Simulation summary

compound  space group  case  measured  theory  remark  surface energy [J/m²]
phosphorus oxybromide(0 1 1) slab  Pnma  -  -  r²SCAN+rVV10  -  0.15
HgCdTe2(01-18) slab  R3m  -  -  r²SCAN+rVV10  -  0.32
Au2ZnAl2(0001) slab  P-3m1  -  -  r2SCAN  -  1.07
Ba5Bi3  P63/mcm  (0001) surface  -  r²SCAN+rVV10  -  0.50
KCrV2O7(1 0 0) slab  P2/c  -  -  r²SCAN+U  may be polar  0.98
Nb4GaC3(10-10) slab  P63/mmc  -  -  r2SCAN  -  2.21
barium pyroarsenate(0 1 0) slab  P-1  -  -  r2SCAN  -  0.44
γ-Bi2MoO6(1 1 1) slab  -  -  -  r²SCAN+rVV10  -  0.80
Pd5Se4  I4/m  (100) surface  -  r2SCAN  -  0.44
CuAsTe(1 0 0) slab  Pnma  -  -  r²SCAN+rVV10  -  0.50
B2 ScPt(1 1 0) slab  Pm-3m  -  -  PBEsol  -  1.32
Ta4C2N  R-3m  (10-17) surface  -  r2SCAN  -  2.03
Cs2Rb4O(1 0 5) slab  I4/mmm  -  -  r2SCAN  -  0.07
SrGa2Te4(1 0 1) slab  I-4  -  -  r2SCAN  -  0.32
CaCu5-type SrCu5(21-30) slab  P6/mmm  -  -  r²SCAN+rVV10  -  1.35
PrPa2O6(01-13) slab  P-3m1  -  -  r2SCAN  -  1.15
Rb2Sc4O7(0001) slab  P-31m  -  -  r2SCAN  -  1.05
Fe4Co3  R-3m  (10-11) surface  -  r2SCAN  -  2.76
MgMnPF(1 1 2) slab  P4/nmm  -  -  r2SCAN  perhaps lowered by a distortion  0.80
hcp Pd  P63/mmc  (10-11) surface  Pd (fcc, Fm-3m): mean surface energy 2.1 J/m²  r2SCAN  -  1.62
TaNb12In3(1 1 4) slab  Pmmm  -  -  r2SCAN  -  2.18
CaCdZn2Se4(0 0 1) slab  I-42m  -  -  r²SCAN+rVV10  -  0.60
Ba5Ta2O10(1 1 1) slab  Cmc21  -  -  r2SCAN  may be polar  0.77
LaRhIn5(1 1 2) slab  P4/mmm  -  -  r2SCAN  -  0.90
SrRhCd(1 0 2) slab  P21/c  -  -  r2SCAN  -  0.82
boron carbide(1 0 -1) slab  Cm  -  -  r2SCAN  may be polar  3.49
V2Mn3Ga(11-20) slab  P-3m1  -  -  r2SCAN  -  1.92
MgZn4S5(3 1 0) slab  I-4  -  -  r2SCAN  -  0.69
Fe3Pb(0 0 1) slab  Pmmn  -  -  r2SCAN  -  0.72
SrBi3(1 0 0) slab  Pm-3m  -  -  r2SCAN  -  0.40
SrGaP  Cmcm  (010) surface  -  r2SCAN  -  0.47
palmierite-type Ba3Nb2O8  R-3m  (11-23) surface  -  r2SCAN  -  0.66